DFT results

[ωB97M-V//ωB97X-D3(BJ)] the gas-phase ligand exchange SiH2Cl2 + Si(CH3)3(N(CH3)2) → SiHCl2N(CH3)2 + SiH(CH3)3 (remark: not checked against measurements; part of the path wasn't followed, so the barrier may be higher): activation enthalpy at 298 K relative to the separated reactants on the singlet surface = 90.5 kJ/mol
[r2SCAN on r2SCAN+rVV10 geometries] Pd(111) (clean surface), F atom (bonded to 3 Pd of the surface) of reacted NF3 (split into F2N (on Pd) and F (on Pd)), adsorbed at an areal density of 0.95/nm² (remark: other products may be lower): initial-state Bader charge of F (no core hole) = -0.63 e, Bader atomic charge q(F) in the core-hole final state, hole charge counted = -0.05 e, adsorbate Bader electron gain in the core-hole state (overstates charge transfer) = 0.44
[harmonic transition-state theory on rev-vdW-DF2] reaction TaCp2* → Ta(Cp)* + (Cp)* on N-terminated ε-TaN(10-11) (remark: this method missed its lab check on barriers; only an estimate, as no saddle converged): log10 k_fwd (s⁻¹) at 200 °C = 3.3, log10 k_fwd (s⁻¹) at 300 °C = 5.1, log10 k_fwd (s⁻¹) at 400 °C = 6.3, 300 °C reverse rate constant per site at unit coverages, log10(k/s⁻¹) = 2.1
[ωB97M-V//r2SCAN+rVV10] fluorinated α-Al2O3(0001), with 10.2 F per nm², ligand transfer F* + TiCl4 → Cl* + TiFCl3, which hands Cl to a top Al atom (originally bonded to 2 O and 2 F), 1.37 nm² cell (remark: not checked against measurements; the starting site has a lower form): energy of the most stable bound configuration located relative to reactants at infinite separation = -1.14 eV, reaction energy from the strongest-bound state located to the separated products = 1.07 eV
[DD-RSH-CAM] ScAl7N8 (space group Cm), Pb(Al), ordered alloy, Wyckoff position 2a, coordinated by 4 N at an average distance of 1.91 Å (remark: this method missed its lab check on levels): emission linewidth at room temperature for hole capture by the 0 charge state = 0.64 eV
[r2SCAN on HSE06 geometries] HfZrO4 (space group Pc), Al on Zr's site next to N on O's site, polar orthorhombic phase, Hf and Zr in alternate (001) planes, charge -1, spin 1/2, on the O site with 1 Hf and 2 Zr at a mean 2.11 Å, about C1 symmetry, nucleus: O with 2 Zr at 2.02 to 2.20 Å and 1 Hf at 2.12 Å, 2.7 Å from the atom with the most spin (remark: in a test radical the isotropic part was over 25% off the all-electron value): isotropic part of the ¹⁷O hyperfine tensor = -15.9 MHz, anisotropic ¹⁷O hyperfine coupling constant b (A∥ = a + 2b) = -7.86 MHz
[LC-ωPBE-D3(BJ)/SMD//B3LYP-D4] Si–Si bond oxidation in SiF3-SiH2SiH3 (Si cluster model) by aqueous HO2⁻, stepwise oxidative pathway, 1 M etchant, 3 added explicit waters (remark: this method missed its lab check): G(reactant complex) − G(separated reactants) at 25 °C = 18.5 kJ/mol, relative free energy ΔG of the adduct IM1 at 25 °C (separated reactants taken as zero) = -65.9 kJ/mol, ΔG(isolated reactants → TS2) at 25 °C (Si-O formation and 3 H transfers in TS2) = -0.4 kJ/mol, Gibbs free energy of the second intermediate (adduct) relative to the separated reactants at 25 °C = -30.9 kJ/mol, free energy of the third transition state (Si-O bond breaking) with respect to the isolated reactants at 25 °C = -29.0 kJ/mol, Gibbs energy of the third reaction intermediate (adduct) minus the summed Gibbs energies of the individual reactants at 25 °C = -57.3 kJ/mol
[HSE06 on r2SCAN geometries] amorphous oxide of In and Zn in the atomic ratio 1:5, O atom (bonded to 1 In and 3 Zn at 1.96 to 2.16 Å), quenched, defect-free, sample ID 3 (remark: such values missed their lab check; a learned potential made the glass): ¹⁷O quadrupolar coupling constant C_Q = -2.55 MHz
[optB88-vdW on rev-vdW-DF2 geometries] unmodified ruthenium (0001), ordered monolayer of the sulfonic acid C6H6O3S (R-SO3H → RSO3* + ½ H2, R = phenyl), 2-molecule cell, 3.97 molecules/nm² (remark: this kind of calculation missed its lab check; such changes were mostly too negative; noisy by about 0.05 eV): overlayer-induced change in work function ΔW = -2.85 eV
[r2SCAN+rVV10 on rescaled rev-vdW-DF2 geometries] single Ir_Al defect 1.1 Å beneath the Al-terminated Al3Ta(110) surface (remark: the same calculation in rev-vdW-DF2 missed its lab check on pure metals): reaction energy ΔE for host + Ir(s) → Ir-substituted host + Al(s) = -0.13 eV, segregation energy E_seg with respect to the same type of site at a depth of 4.0 Å (negative if this site is favoured) = -0.78 eV
[HSE] InAlP2 (space group P-4m2), Fe(In): Fe–P nearest-neighbour bond length for charge 0 = 2.39 Å, iron displacement from the lattice site in the 0 charge state = 0.00 Å, Fe–P nearest-neighbour bond length for charge -1 = 2.42 Å, iron displacement from the lattice site in the -1 charge state = 0.01 Å
[GGA-PBEsol] otherwise hydrogen-terminated Si(110) surface, band of the Si-H stretch of SiH bonded to Ge and two Si (one mode per cell) beside the reacting site before the step SiHCl3(g) → SiHCl2* + Cl* (at two bonded surface atoms (bare Ge and bare Ge)), simulation cell of 1.3 nm² (remark: not checked against measurements; rough, from few k-points): IR intensity per cell summed over both in-plane directions = 60 km/mol
[r²SCAN] 4H-silicon carbide (space group P63mc), (Sc(Si)–C(i)) defect complex, at the k site of Si, total magnetic moment 0 μ_B for q = -1 and 1 μ_B for q = -2 (remark: from an extrapolated curve; such barriers missed their lab check, and real ones can be far lower): Eb,p (classical, CC diagram, q = -2 before capture) = 2.38 eV
[LAK ΔSCF on r2SCAN geometries] amorphous oxide of Ga and Zn in the atomic ratio 1:5, Ga atom (neighbours O at 1.84, 1.84 and 1.85 Å; H at 1.67 Å; nearest metal Zn at 3.04 Å; 1.67 Å from the defect) at an O vacancy holding one H (charge +1; as H on metal; the missing O was bonded to 1 Ga and 2 Zn; nearest metals Ga at 1.7 Å, Zn at 1.9 Å, Zn at 2.1 Å, Ga at 3.2 Å and Zn at 3.2 Å) (remark: not checked against measurements; a learned potential made the glass; without the cell's charged background, about 0.2 eV higher per unit of positive charge): Ga 2p binding energy relative to the average for gallium in the defect-free film = 0.51 eV
[optB88-vdW//rev-vdW-DF2] the reaction HCOOH* → HCO* + OH* on Rh(211) precovered with 5.6 Cl per nm², 1.07 nm² cell (remark: not checked against measurements): energy of reaction with all species adsorbed separately = 0.32 eV
[LAK ΔSCF on r2SCAN geometries] amorphous oxide of In and Ga in the atomic ratio 1:2, O atom (neighbours Ga at 1.88 Å (which has 5 O), Ga at 1.92 Å (5 O), In at 2.06 Å (5 O)), quenched, defect-free, sample ID 8 (remark: not checked against measurements; a learned potential made the glass): O 1s binding energy relative to the average for oxygen in the defect-free film = -0.19 eV
[r2SCAN+rVV10] NH2/NH-terminated β-Si3N4(0001) (6.0 and 6.0 nm⁻², respectively), etch step (*N)2(*NH)Si(NH2) + HCl(g) + H2O(g) → (*N)2(*NH)SiCl + H2O(g) + NH3(g) (HCl replacing NH2, with H2O as the proton's relay), cell area 1.50 nm² (remark: not checked against measurements; a proton is already shared or passed in the adsorbed state): E_ads of both molecules together before reaction (negative if bound) = -1.77 eV
[HSE06 ΔSCF on r2SCAN+rVV10 geometries] (NH2 + H)/AlN(10-10) (one Al-NH2 bond per top Al, one N-H bond per top N), C atom (in C4H13N2Si; bonded to 3 H and N; one of 4 alike) of the adsorbed product of the step N-H* + SiH(NMe2)3 → N-SiH(NMe2)2* + HNMe2, adsorbed at an areal density of 1.08/nm² (remark: its lab check passed, but had no case like this; the product may have lower forms): C 1s core ionization energy (relative to the vacuum level of the surface with no adsorbate, calibrated using one experimental peak) = 290.17 eV
[r²SCAN] a Ga dangling bond (backed by three N) with added F near the interface of Si3N4 on the polar faces of GaN, 0.6 Å into the GaN from interface 1, the Ga face, (0001), of GaN against Si3N4 (remark: one site in one model; a metastable level in HSE06; the glass itself may hold the carrier; a lower structure may be missing; the passivant also bonds to other atoms; involves a charge at which the stack's own anions bond to each other; the carrier is trapped on other atoms nearby; the same calculation in HSE06 missed its lab check): defect transition level (+2/0) above EV of GaN = 0.12 eV
[r²SCAN] W (space group Pm-3n), Pd migration by the vacancy mechanism, on W's site, paired with a vacancy of W (remark: not checked against measurements): 3D migration barrier = 3.35 eV, E_saddle,max (solute hops) − E_min (solute–vacancy pair) = 2.51 eV, solute–vacancy binding energy (positive = attractive) = 0.35 eV
[DD-PBE0 on HSE06 geometries] cubic boron nitride, (O(N)–H(i)) defect complex, charge +1, spin 1/2, about C3v symmetry, nucleus: N with 4 B at 1.51 to 1.57 Å, 2.05 Å from the atom with the most spin, mean of 3 alike (remark: this charge is never the stable one): ¹⁴N isotropic hyperfine coupling constant = 2.26 MHz, dipolar hyperfine coupling T of ¹⁴N (A∥ = A_iso + 2T) = 2.79 MHz, e²Qq/h (¹⁴N) = 0.62 MHz, local spin population from Voronoi analysis = 0.037 electrons
[HSE06 on r2SCAN geometries] 4H-SiC (P63mc) with Mn on 2.78% of the Si sites (1.3×10²¹ cm⁻³), periodic array of neutral dopants, site beside 4 C (quasi-cubic), at the undoped r2SCAN lattice, site symmetry 3m, no spin-orbit coupling (remark: not checked against measurements; another form is close in energy, and other methods may prefer it; one dopant per cell can't show mixed charge states): number of delocalized host-band carriers per dopant atom = 0.00
[PBEsol ΔSCF on r2SCAN geometries] c-indium(III) oxide, (Ti(In)–O(i)) defect complex, charge +1, on the In site with 6 O at 2.13 to 2.23 Å, atom: Ti with 7 O at 1.97 to 2.15 Å, part of the defect (remark: such values missed their lab check, which had only other elements): Ti 2p core-level shift with respect to Ti_In in the +1 charge state = -0.08 eV
[HSE06 on r2SCAN geometries] GaSb (gallium antimonide) (space group F-43m), sulfur on the antimony sublattice at the Sb-core 30° Shockley partial dislocation, Burgers vector 1/6⟨112⟩, line along ⟨110⟩, glide plane (111), core structure: glide set, with its core atoms paired along the line, one defect per 17.3 Å of line (remark: the same calculation in r2SCAN missed its lab check in Si; includes the potential of a charged line, which depends on the cell; an electronic state is unsure): defect–dislocation interaction energy, attraction counted as positive, Fermi energy 0.1 eV above the valence band edge = 0.26 eV, defect–dislocation interaction energy, attraction counted as positive, Fermi energy 0.65 eV above the valence band edge = 1.28 eV
[HSE] Ga dangling bond with two Sb and one O back-bond near the Al2O3/Ga-terminated GaSb(001) interface, 0.0 Å into the GaSb from interface 1, its upper cation-terminated (001) face against Al2O3 (remark: one site in one model): net spin magnetic moment in charge state -1 = 0.00 μ_B, nearest-neighbour distance of the Ga atom (Ga–O), q = -1 = 1.909 Å, IAO atomic charge of Ga for the defect in charge state -1 = 0.23 e
[HSE] t-zirconium dioxide, In(Zr), chemical potentials referenced to the elemental phases (remark: a hybrid suits this metal reservoir poorly; not checked against measurements): defect formation energy at the valence band maximum (q = +1) = 6.21 eV
[r2SCAN on r2SCAN+rVV10 geometries] S-doped 2H-MoSe2 (P63/mmc) with 2.08% of Se sites substituted (6.7×10²⁰ cm⁻³), layered crystal in bulk form, neutral dopant superlattice, r2SCAN+rVV10 cell parameters of the undoped host, SOC excluded (remark: not checked against measurements): doped-to-undoped conduction band velocity ratio at the filling level for one electron per dopant, corrected for supercell band folding = 0.99, unfolded conduction-band spectral weight at the Fermi level expected for one electron per dopant = 99 %, contribution of sulfur orbitals to the conduction band at the hypothetical Fermi surface for one electron per dopant = 0.5 %, projected weight of the undoped conduction band on the atom to be replaced, at the level one electron per dopant would reach = 0.5 %
[r²SCAN] amorphous indium gallium zinc oxide with an atomic ratio of In:Ga:Zn = 1:2:1, Ga atom (bonded to 4 O and 1 H; to 4 O without the defect; 1.74 Å from the defect) at an O vacancy with one H 3.9 Å away (charge -1; as H on metal; the missing O was bonded to 2 Ga and 1 Zn; the metals nearest to the vacant site are Ga at 1.3 Å, Ga at 2.1 Å, In at 2.1 Å, Ga at 3.3 Å and Ga at 3.4 Å) (remark: not checked against measurements; a learned potential made the glass; metals trap two of the electrons, and in HSE06 such forms are almost never as stable as charge +1; without the cell's charged background, about 0.2 eV higher per unit of positive charge; with the core hole its sign may differ): initial-state Ga 1s core-level shift (CLS) from the mean Ga binding energy in the defect-free film = 0.14 eV, change in the atom's initial-state Ga 1s binding energy on introducing the defect = 0.24 eV
[transition-state theory on HSE06-D3(BJ)//r2SCAN+rVV10] hydroxylated monoclinic HfO2(-111) with 2.3 terminal and 2.3 bridging OH/nm², reaction O-H* + Mn(EtCp)2 → O-Mn(EtCp)* + EtCpH (first ligand exchange), surface supercell of 1.31 nm² (remark: r2SCAN+rVV10 missed its lab check on barriers; a lower path may exist; crowded by its periodic images): log10 k (s⁻¹) for barrier crossing from the adsorbed state, 100 °C = 6.6, log10 k (s⁻¹) for barrier crossing from the adsorbed state, 200 °C = 8.0, log10 k (s⁻¹) for barrier crossing from the adsorbed state, 300 °C = 8.9, log10 k (s⁻¹) for barrier crossing from the adsorbed state, 400 °C = 9.6
[LAK ΔSCF on r2SCAN geometries] amorphous indium gallium zinc oxide with an atomic ratio of In:Ga:Zn = 2:1:2, Ga atom (with a share of the trapped electrons; neighbours O at 1.86, 1.89 and 1.94 Å; nearest metal In at 2.69 Å; 1.48 Å from the defect) at an O vacancy with one H 3.2 Å away (charge -1; as H on metal; the missing O was bonded to 1 In, 1 Ga and 2 Zn; the metals nearest to the vacant site are Ga at 1.5 Å, In at 1.9 Å, Zn at 2.2 Å, In at 3.0 Å and In at 3.6 Å) (remark: not checked against measurements; a learned potential made the glass; metals trap two of the electrons, and in HSE06 such forms are almost never as stable as charge +1; without the cell's charged background, about 0.2 eV higher per unit of positive charge): Ga 2p binding energy relative to the average for gallium in the defect-free film = -0.49 eV
[r2SCAN ΔSCF on r2SCAN+rVV10 geometries] TiN(111) covered by 2/3 ML O + 1/3 ML OH, both on the N sites that continue the bulk lattice, C atom (in C12H35HfN4; bonded to 2 H, N and C; one of 4 alike) of reacted Hf(NEtMe)4 (turned into C12H35HfN4 (with H3 from the slab, on O)), adsorbed at an areal density of 0.62/nm² (remark: not checked against measurements; an idealized termination; other products may be lower; the hole is probably overscreened in this small cell): core-level C 1s binding-energy shift (relative to C bonded to 2 H, N and C in gaseous Hf(NEtMe)4, after adding the adsorbate-free surface's work function) = 0.00 eV, final-state (screening) part of the C 1s shift (relative to C bonded to 2 H, N and C in gaseous Hf(NEtMe)4, after adding the adsorbate-free surface's work function) = -1.49 eV
[HISS] Ga dangling bond with three N back-bonds plus an added H atom near the interface between Al2SiO5 and GaN(0001), 0.8 Å into the GaN from its (0001) gallium-face interface with Al2SiO5 (interface 1) (remark: one site in one model; shallow levels aren't counted; a lower structure may be missing; a form with H as a separate proton is probably lower): charge state stable throughout the band gap of GaN = 0.00 e